Simulation summary

Q: What does HSE06 on r²SCAN geometries give for an O atom (bonded to 1 In, 1 Ga and 1 Zn; 3.34 Å from the defect) at interstitial H (charge +1; as a hydroxyl; nearest metals Zn at 2.6 Å, Zn at 2.6 Å and In at 3.1 Å) in amorphous InGaZnO4 of low density (4.75 g/cm³) (remark: such values missed their lab check; a learned potential made the glass)?
A: The ¹⁷O quadrupole coupling constant (C_Q) is 4.25 MHz.